| Compound | System | Method | Remark | Energy referenced to the bulk rutile-type (P42/mnm) phase and free HCl and H₂O molecules at 0 K [meV per cation] | Excess energy of the underlying bulk polymorph over bulk rutile (P42/mnm) [meV per cation] |
|---|---|---|---|---|---|
| free-standing slab model of the anatase (I41/amd) TiO₂ (100) surface containing 8 cation layers | 2×1 cell, with 2 × (O replaced by 2 Cl) on each face per 72 Å² cell | r2SCAN on r2SCAN+rVV10 geometries | not checked against measurements; these methods wrongly put other TiO2 phases below rutile | 37.8 | -42.5 |